{"formula": "ordered Ge2.5Si0.5N4", "sg": "I-4", "xc": "PBE", "remark": "doubtful: it includes the strain energy of another functional's geometry", "formation energy [eV per atom]": -0.1}